Computed values

the reaction Co(Me-amd)2* + H* → Co(Me-amd)* + HMe-amd* on Si-terminated CoSi2(111), HMe-amd: N,N'-dimethylacetamidine, Me-amd: N,N'-dimethylacetamidinate by optB88-vdW//rev-vdW-DF2 (remark: the same calculation in rev-vdW-DF2 missed its lab check) -> activation barrier from the separately adsorbed reactants 0.83 eV
H$_{2}$ on clean Ti(0001), molecular adsorption, coverage 0.84 nm⁻² by r2SCAN+rVV10 (remark: the slab's magnetism is unchecked; the slab's magnetism is probably much exaggerated; at best metastable, as a reacted form is lower in r2SCAN+rVV10) -> work function change on adsorption 0.03 eV, magnitude of the adsorbate's Hirshfeld spin moment 0.07 μB